Computed values

Within HSE06, the polar Pca2₁ phase of HfO<sub>2</sub> with 3.12 cat.% Sc and 3.12 cat.% Ta (cell and ions relaxed to zero stress, single Hf<sub>30</sub>ScTaO<sub>64</sub> SQS cell) is found to have a mean static dielectric constant at fixed strain of 21.1, a low-frequency dielectric constant along [100], the long axis, at constant strain of 18.6, an ε<sub>b</sub> at fixed strain (static) of 22.9 and a static dielectric constant parallel to the polarization axis c at constant strain of 21.8. Within HSE06 ΔSCF on r2SCAN+rVV10 geometries, an F atom (bonded to Hf of the surface; F-surface Hf 2.03 Å) of reacted NF3 (split into NO (with O from the slab, with no bond to the surface) and 3 × F (on Hf)) on bare monoclinic HfO2(-111) (coverage 0.76 per nm²) (remark: not checked against measurements; other products may be lower) is found to have a ΔBE(F 1s) vs. F bonded to N in NF<sub>3</sub>(g) of -5.75 eV. an adlayer of SiH on Ru(10-15) (1.35 nm² cell) was studied in rev-vdW-DF2, where its Φ at 10.3 adsorbates per nm² equals 4.66 eV, its layer-averaged Bader charge of the adsorbates at a surface density of 10.3 nm⁻² equals 0.40 e, its Φ at 11.8 adsorbates per nm² equals 4.49 eV, its layer-averaged Bader charge of the adsorbates at a surface density of 11.8 nm⁻² equals 0.42 e, its Φ at 13.3 adsorbates per nm² equals 4.41 eV and its layer-averaged Bader charge of the adsorbates at a surface density of 13.3 nm⁻² equals 0.43 e. C on Si's site next to Hf on Si's site in α-quartz SiO2 (P3221) (charge 0, C1 symmetry, local vibrational mode: the 5th highest of 5, mostly of atoms other than the defect's C, in a phonon gap) was studied in r2SCAN (remark: the structure may be metastable in r2SCAN; may lie within the host's longitudinal optical band), where its mode kinetic energy fraction on O at 1.42 Å from the defect's C equals 0.33, its mode kinetic energy fraction on O at 1.40 Å from the defect's C equals 0.26, its fractional contribution of a nearby silicon atom to the kinetic energy of the mode (greater of 2 such contributions) equals 0.14, its fractional contribution of a nearby silicon atom to the kinetic energy of the mode (lesser of 2 such contributions) equals 0.14, its mode kinetic energy fraction on O at 1.36 Å from the defect's C equals 0.03 and its mode kinetic energy fraction on O at 1.39 Å from the defect's C equals 0.03.